DFT results

r2SCAN-L run on Mg3Zr (space group #123), neutral H_i defect, supercell size: 32 atoms, chemical potential limit: Zr-rich (remark: doubtful: it includes the strain energy of another functional's geometry) finished: formation energy E_f = -0.7 eV
PET-OMat-S (machine-learned potential) run on BaPbCl4 (space group #123), neutral Ba_Pb defect, 24 atoms per supercell, pure elements as reference finished: formation energy E_f = -4.2 eV
PET-OMAD-S+D3(BJ) (machine-learned potential) run on ordered Hf0.25Zr0.75Se2 (space group #166), neutral Zr_i defect, 24 atoms per supercell, pure elements as reference finished: formation energy E_f = -2.6 eV
r²SCAN run on Y2Ru3CoSi4 (space group #115), neutral v_Ru defect (site 2 of 3), 30 atoms per supercell, pure elements as reference finished: formation energy E_f = 2.5 eV
GGA-PBEsol run on BaSrCu2S2F2 (space group #99), neutral v_F defect, 32 atoms per supercell, pure elements as reference finished: formation energy E_f = 6.2 eV
GGA-PBEsol run on Ba3Ru2O7 (space group I4/mmm), neutral Ba vacancy (12-fold site), 24-atom cell, from the pure elements (remark: doubtful) finished: formation energy E_f = 5.8 eV
r2SCAN+SOC run on W3RhB3 (space group Cmcm), neutral W-on-Rh antisite, 42-atom cell, from the pure elements finished: formation energy E_f = 1.2 eV
r²SCAN run on MgZn2S3 (space group #119), neutral v_Mg defect, 30 atoms per supercell, pure elements as reference finished: formation energy E_f = 6.1 eV
r²SCAN run on AuSe6Br2 (space group #2), neutral Au_i defect, 27 atoms per supercell, pure elements as reference (remark: doubtful: it includes the strain energy of another functional's geometry) finished: formation energy E_f = 0.8 eV
r2SCAN+SOC run on TaNb3W2C3 (space group #156), neutral W_Ta defect, 36 atoms per supercell, pure elements as reference (remark: doubtful: it includes the strain energy of another functional's geometry) finished: formation energy E_f = 1.1 eV
HSE run on Sc4CoPd2Zn (space group #166), neutral O_i defect, 32 atoms per supercell, pure elements as reference (remark: doubtful: it includes the strain energy of another functional's geometry) finished: formation energy E_f = -3.4 eV
GGA-PBEsol run on Ta3Si2 (space group #127), neutral H_i defect, supercell size: 30 atoms, chemical potential limit: Si-rich finished: formation energy E_f = 0.1 eV
r²SCAN run on ordered Ni3In0.5Ga0.5 (space group #123), neutral In_Ni defect (next to 4 In and 8 Ni), 32 atoms per supercell, pure elements as reference finished: formation energy E_f = 0.9 eV
r²SCAN run on V2Mo2Al3 (space group #166), neutral Mo_Al defect (14-fold site), 28 atoms per supercell, pure elements as reference finished: formation energy E_f = 0.6 eV
GGA-PBEsol run on LaZrPd6 (space group #123), neutral Pd_Zr defect, 32 atoms per supercell, pure elements as reference finished: formation energy E_f = 3.9 eV
AM05 run on Cs2Se2O5 (space group #1), neutral v_O defect (site 4 of 5), 27 atoms per supercell, pure elements as reference (remark: doubtful: it includes the strain energy of another functional's geometry) finished: formation energy E_f = 1.7 eV
PET-MAD-S 1.6 (machine-learned potential) run on YScAgCu (space group #99), neutral Y_Sc defect, 32 atoms per supercell, pure elements as reference finished: formation energy E_f = 0.1 eV
HSE run on Au2Cu2Sn (space group #127), neutral v_Au defect, 30 atoms per supercell, pure elements as reference (remark: doubtful: it includes the strain energy of another functional's geometry) finished: formation energy E_f = 0.8 eV
MS-PBEl run on Hf2Fe3Sn (space group #194), neutral v_Sn defect, 36 atoms per supercell, pure elements as reference (remark: doubtful: it includes the strain energy of another functional's geometry) finished: formation energy E_f = 3.5 eV
r²SCAN run on YbGa2Al2 (space group #139), neutral N_i defect, 25 atoms per supercell, pure elements as reference (remark: doubtful) finished: formation energy E_f = -0.1 eV
SevenNet-l3i5 (machine-learned potential) run on Ni8Sb (space group I4/mmm), neutral Ni vacancy (next to 11 Ni and 1 Sb), 27-atom cell, Ni-rich finished: formation energy E_f = 1.3 eV
HSE run on NaNpCO5 (space group Pmn21), neutral O vacancy (site 4 of 4), 32-atom cell, from the pure elements (remark: doubtful: it includes the strain energy of another functional's geometry) finished: formation energy E_f = 4.8 eV
MACE-MPA-0+D3(BJ) (machine-learned potential) run on C3Se2Cl4 (space group P21/m), neutral Cl-on-Se antisite, 36-atom cell, from the pure elements (remark: doubtful: it relaxed to a cell whose proportions differ from the given one's by over 8%) finished: formation energy E_f = -0.1 eV
r2SCAN+D3(BJ)-ATM+SOC run on Ti2Nb8Ge3Si3 (space group #1), neutral Ti_Si defect (site 1 of 2), 32 atoms per supercell, pure elements as reference (remark: doubtful: it includes the strain energy of another functional's geometry) finished: formation energy E_f = 2.5 eV
r²SCAN run on ZrTaNb4N6 (space group P3m1), neutral Ta-on-Zr antisite, 48-atom cell, from the pure elements finished: formation energy E_f = 1.2 eV
HSE run on Ta2NbC3 (space group #164), neutral v_Nb defect, 48 atoms per supercell, pure elements as reference (remark: doubtful: it includes the strain energy of another functional's geometry) finished: formation energy E_f = 4.9 eV
GGA-PBEsol run on TiSi3O8 (space group #5), neutral Si_i defect, 24 atoms per supercell, pure elements as reference finished: formation energy E_f = 3.1 eV
r2SCAN+D3(BJ) run on ordered PtS1.5Se0.5 (space group #156), neutral v_Pt defect (site 2 of 4), 36 atoms per supercell, pure elements as reference finished: formation energy E_f = 4.1 eV
r2SCAN+SOC run on Hf4InC2As (space group P-6m2), neutral In interstitial, 32-atom cell, from the pure elements (remark: doubtful: it includes the strain energy of another functional's geometry) finished: formation energy E_f = 2.1 eV
r²SCAN run on Pd9CuBi2 (space group P4/mmm), neutral Bi vacancy, 24-atom cell, from the pure elements finished: formation energy E_f = 2.6 eV
HSE run on ordered CdS0.5Se0.5 (space group #160), neutral O_i defect, 48 atoms per supercell, pure elements as reference finished: formation energy E_f = 0.2 eV
SevenNet-l3i5 (machine-learned potential) run on CrPt2Al (space group P4/mmm), neutral Pt vacancy, 32-atom cell, from the pure elements finished: formation energy E_f = 1.7 eV